transition-state theory on r²SCAN+rVV10 gives the reaction O-H* + MoO2Cl2 → O-MoO2Cl* + HCl at a full inhibitor layer of benzotriazole (bound by benzotriazole + OH* → C6H4N3* + H2O; 2.1 per nm²), less one molecule per cell, on a-SiO2 slab with 4.1 surface OH per nm² (1.45 nm² periodic slab, gas held at 10 Pa) (remark: not checked against measurements; one patch of a glass that a learned potential made; the reference layer relaxed to a lower form; the slab has a lower form; with estimated vibrations) a log10 of the site-normalised net rate (s⁻¹) at 250 °C, parallel reactions not considered of -2.3, a log10 of the site-normalised net rate (s⁻¹) at 400 °C, parallel reactions not considered of -1.9 and a log10 of the site-normalised net rate (s⁻¹) at 550 °C, parallel reactions not considered of -1.6.

transition-state theory on optB88-vdW//r²SCAN+rVV10 predicts that the reaction C2H3O2* + H2 → AcOH + H* at a full inhibitor layer of acetic acid (bound by AcOH + NH2* → C2H3O2* + NH3; 4.3 per nm²) on a-Si3N4 slab terminated by NH2 (4.3 nm⁻²) and NH (4.3 nm⁻²) (1.16 nm² periodic slab, gas held at 10 Pa) (remark: r2SCAN+rVV10 missed its lab check on layers' densities and losses; its edge-sharing tetrahedra may be unusually reactive; one patch of a glass that a learned potential made; the loss may only thin the layer; the slab has a lower form) has a log10 of the site-normalised net rate (s⁻¹) at 150 °C, parallel reactions not considered of -22.0, a log10 of the site-normalised net rate (s⁻¹) at 250 °C, parallel reactions not considered of -17.5, a log10 of the site-normalised net rate (s⁻¹) at 350 °C, parallel reactions not considered of -14.4 and a log10 of the site-normalised net rate (s⁻¹) at 450 °C, parallel reactions not considered of -12.2.

transition-state theory on r²SCAN+rVV10 predicts that the reaction Hf(NMe2)4 → C8H23HfN4* + H* (by C-H scission, on the surface's metal atoms; Hf(NMe2)4 = tetrakis(dimethylamido)hafnium) on O-precovered W(110) (θ = 0.5 ML, threefold hollows, 2×1 structure) (1.13 nm² periodic slab, gas held at 10 Pa) (remark: this method missed its lab check on sticking probabilities; assumes that the H is carried off; the adsorbed molecule has a nearly broken bond; with estimated vibrations) has a log10 of the site-normalised net rate (s⁻¹) at 150 °C, parallel reactions not considered of 4.1, a log10 of the site-normalised net rate (s⁻¹) at 250 °C, parallel reactions not considered of 4.1, a log10 of the site-normalised net rate (s⁻¹) at 350 °C, parallel reactions not considered of 4.0 and a log10 of the site-normalised net rate (s⁻¹) at 450 °C, parallel reactions not considered of 4.0.

transition-state theory on rev-vdW-DF2//r²SCAN+rVV10 gives the reaction Mo(cht)(CO)2* + H2 → MoH(CO)2(cht·H)* on amorphous Al2O3 with 7.2 OH per nm², carrying the product of Mo(cht)(CO)3 → Mo(cht)(CO)2* + CO (1.11 nm² cell, gas at 10 Pa) (remark: not checked against measurements; a higher saddle may lie on the way; one patch of a glass that a learned potential made; the product can fall back, so it assumes a further step that takes 1 s; the slab has a lower form; with estimated vibrations) a log10 of the site-normalised net rate (s⁻¹) at 150 °C, parallel reactions not considered of -17.9, a log10 of the site-normalised net rate (s⁻¹) at 250 °C, parallel reactions not considered of -16.4, a log10 of the site-normalised net rate (s⁻¹) at 350 °C, parallel reactions not considered of -15.5 and a log10 of the site-normalised net rate (s⁻¹) at 450 °C, parallel reactions not considered of -14.7.

transition-state theory on optB88-vdW//r²SCAN+rVV10 predicts that the reaction [C11H19O2]* + Ru(EtCp)2 → EtCp* + [C11H19O2]Ru(EtCp)* (Ru(EtCp)2 = bis(ethylcyclopentadienyl)ruthenium) at a full inhibitor layer of 2,2,6,6-tetramethyl-3,5-heptanedione (enol) (bound by Hthd → C11H19O2* + ½ H2; 1.9 per nm²) on clean Ru(0001) (1.57 nm² periodic slab, gas held at 10 Pa) (remark: not checked against measurements; from a constrained structure, not a true saddle; the final products' energy is unknown; with estimated vibrations) has a log10 of the site-normalised net rate (s⁻¹) at 150 °C, parallel reactions not considered of -67.2, a log10 of the site-normalised net rate (s⁻¹) at 250 °C, parallel reactions not considered of -54.7 and a log10 of the site-normalised net rate (s⁻¹) at 350 °C, parallel reactions not considered of -46.1.